ordered Na0.5Li0.5Ga4 (C2/m), (010) facet, t_film = 4.2 Å
functional: PBEsol
surface energy σ: 0.68 J/m2